Calculated properties

* PdO2 [P42/mnm]: r2SCAN heat of formation -0.40 eV/atom
* OsYSi [Pnma]: r2SCAN D_calc 9.51 g cm⁻³, ΔE vs. competing phases 30 meV atom⁻¹, cohesive energy 6.37 eV/atom, DOS(EF) 0.83 per eV per atom
* RhCaBa2 [C2/m], spin-orbit: if heavy: r2SCAN with the coupling to phonons γ (r2SCAN, with SOC correction if any) 9.39 mJ/(mol K²)
* LaSeF [P6_3/mmc], (10-10) face: r2SCAN γ_surf 0.61 J/m^2
* Ag2Mg10Ba [Fmmm]: r2SCAN magnetic moment 0.00 μ_B/atom
* ZnCu2SiTe3S [Cm]: r2SCAN r2SCAN phonon thermal conductivity in the a direction at 300 K from Boltzmann transport theory 6.06 W m-1 K-1, lattice thermal conductivity along the b axis at 300 K (BTE, r2SCAN) 6.51 W m-1 K-1, c-axis lattice thermal conductivity at 300 K from the Boltzmann transport equation with r2SCAN 5.89 W m-1 K-1, phonon mean free path at which the normalized cumulative κL reaches 0.5 (BTE with r2SCAN, T = 300 K) 113.1 nm, Tr(κL)/3 of the isotopically pure material at 300 K (BTE, r2SCAN functional) 6.17 W m-1 K-1, proportion of heat-carrying phonon scattering due to four-phonon interactions in an r2SCAN BTE calculation at 300 K 11.7 %
* SnAu3As7 [P2_1/m]: HSE06 Λ at κ_cum/κL = 0.5 (HSE06 phonon BTE, 300 K) 54.6 nm, relative contribution of four-phonon processes to the scattering of heat-carrying modes at 300 K, from the Boltzmann transport equation with HSE06 9.5 %
* ZrTe2 [P-3m1]: Meep, on r2SCAN extinction ratio of the wire grid at 248 nm 31.4 dB, wire-grid transmission for the passed polarisation at 248 nm 45 %